First-principles data

hybrid DFT (HSE06) run on AlLiO2 (space group Aem2) finished: energy relative to the I-42d order = 94.33 meV/atom
DFT-PBEsol run on Bi2GaIn (space group Pmm2) finished: energy relative to the I-42d order = 7.725 meV/atom
SevenNet-l3i5 (machine-learned potential) run on BeSiSb2 (space group Pmm2) finished: energy relative to the I-42d order = 2.731 meV/atom
hybrid DFT (HSE06) run on SnCdAs2 (space group Pmm2) (remark: doubtful: it includes the strain energy of another functional's geometry) finished: energy relative to the I-42d order = 25.59 meV/atom
PBEsol+D3(BJ) run on ZnMgSe2 (space group Aem2) (remark: doubtful: it includes the strain energy of another functional's geometry) finished: energy relative to the I-42d order = -0.566 meV/atom
WC run on InCuS2 (space group Fdd2), I-4 order (remark: doubtful: it includes the strain energy of another functional's geometry) finished: energy relative to the I-42d order = -0.002 meV/atom
MACE-MPA-0 (machine-learned potential) run on AgGaSe2 (space group Ama2) finished: energy relative to the I-42d order = 59.98 meV/atom
PET-MAD-S 1.6 (machine-learned potential) run on LiAlSe2 (space group Cm) finished: energy relative to the I-42d order = 133.6 meV/atom
DFT (r2SCAN) run on Mg2STe (space group P1) finished: energy relative to the I-42d order = 19.37 meV/atom
SevenNet-0 (machine-learned potential) run on CdSnP2 (space group Pmn21) finished: energy relative to the I-42d order = 45.37 meV/atom
hybrid DFT (HSE06) run on Bi2AlIn (space group Amm2) (remark: doubtful: it includes the strain energy of another functional's geometry) finished: energy relative to the I-42d order = 8.453 meV/atom
DFT-PBEsol run on Ga2SiSe (space group Pmm2) finished: energy relative to the I-42d order = 15.56 meV/atom